GaAl3P3Sb (Cm) was studied in HSE06, where its minimum optical phonon frequency ω_min at the Γ point (imaginary modes negative) equals 66.99 1/cm.